r²SCAN+rVV10 shifted to the HSE06 gap gives K6AuCl5 in C2/m a direct optical absorption onset E_onset at 1 μm⁻¹ of 4.81 eV, a calculated onset–gap separation (E_onset − E_gap) of 0.03 eV, a direct optical absorption onset E_onset at 10 μm⁻¹ of 4.86 eV, a direct optical absorption coefficient α at λ = 589 nm of 0.00 per μm and an ideal solar cell efficiency for a 0.5 μm thick absorber with direct absorption only of 0.0 %.

r²SCAN+rVV10 predicts that PtTe2I in C2/m has a ⟨q_Bader⟩(Pt) of -0.52 e, a ⟨q_Bader⟩(Te) of 0.42 e and a ⟨q_Bader⟩(I) of -0.32 e.